First-principles data

Formula & Symmetry & System & Theory & Remark & Result \\
\hline
Mg2Cd4Se5Te & P1 & P substituting for Se (site 5 of 5), 1 in 20 & r²SCAN+D3(BJ)-ATM & doubtful: it includes the strain energy of another functional's geometry & substitutional energy 2.61 eV \\
La3Y2ScTe6 & P-1, no. 2 & I_{Te} (next to 3 La, 1 Sc and 2 Y), 1 in 18 & LDA & - & electronic density of states near the Fermi level (within about 0.4 eV) 0.653 states/eV per atom \\